r²SCAN predicts that NbSbO₅ in C2/c has a square root of the a-axis mean-square displacement of Nb at 298 K of 0.057 Å, an RMS atomic displacement (Nb, b axis, 298 K) of 0.078 Å, a Nb c-axis RMS displacement at 298 K of 0.087 Å, a square root of the a-axis mean-square displacement of Sb at 298 K of 0.047 Å, an RMS atomic displacement (Sb, b axis, 298 K) of 0.059 Å and a Sb c-axis RMS displacement at 298 K of 0.053 Å.

r²SCAN predicts that Y2CuAuO4 in P-6m2 has an O c-axis RMS displacement at 298 K of 0.083 Å and an rms thermal displacement of O atoms normal to the c axis at 298 K of 0.093 Å.